Calculated properties

According to ωB97M-V//r2SCAN+rVV10, the ligand transfer F* + SOCl2 → Cl* + SOFCl, which hands Cl to a top Si atom (originally bonded to 3 O and 1 F) on α-cristobalite SiO2(101) with 4.9 F atoms per nm² (1.63 nm² cell) (remark: r2SCAN+rVV10 missed its lab check on barriers) has an activation energy Ea, referenced to the adsorbed state of 2.39 eV, a transition-state energy relative to the separated reactants of 2.03 eV, an energy barrier of the back reaction from the adsorbed products of 1.88 eV and an overall barrier including desorption (largest rise from any state to a later one) of 2.39 eV.